Formula	Case	Method	Remark	Bond length Ir-O [Å]	Shortest bond length Ir-Ir [Å]	Longest bond length Ir-Ir [Å]	Bond length Ir-O (to the adsorbate) [Å]
(111) surface of iridium with 25% of its fcc hollows occupied by oxygen in a 2×2 superstructure	surface Ir atom (bonded to O and 9 Ir, and to O of the adsorbate; 1.1 Å below the adsorbate-free surface's top heavy atom) beside intact adsorbed RuO4, coverage 0.98 per nm²	r2SCAN+rVV10	a bond of the surface opens	2.06	2.60	2.97	2.02